Calculated properties

When N incorporated on the O sublattice in burpalite (ZrCaNa2Si2O7F2) (Wyckoff 4e, x = 0.13, y = 0.65, z = 0.84) is calculated with r2SCAN with HSE06 band edges, the unpaired electrons (charge +1) is 2, the unpaired electrons (charge 0) is 1 and the unpaired electrons (charge -1) is 0.00.